crystal	symmetry	case	theory	vacuum work function [eV]	experimental value
WMoO5 (010) surface	Amm2	3.7-Å-thick slab	vdW-DF2	5.02	-
β-tin silicon (001) surface	-	7.9-Å-thick slab	r²SCAN	4.52	Si (Fd-3m): work function = 4.85 eV (single crystal, (001) face, 2x1 reconstructed clean surface)
Pd	Fm-3m	(001) surface, 11.7 Å film	r²SCAN	5.11	Pd (Fm-3m): work function = 5.22 eV (polycrystal, photoelectric effect)
NiRu (110) surface	P4/mmm	5.4-Å-thick slab	PBEsol	4.96	-
CuAu-type NiPt (110) surface	-	9.5-Å-thick slab	PBEsol	5.42	-
TiTaSi4	F222	(110) surface, 8.3 Å film	PBE	4.01	-
NiCu5	C2/m	(010) surface, 11.3 Å film	r²SCAN	4.50	-
LaO (lanthanum monoxide)	Fm-3m	(110) facet, 9.0-Å-thick slab	PBE+D4	2.56	-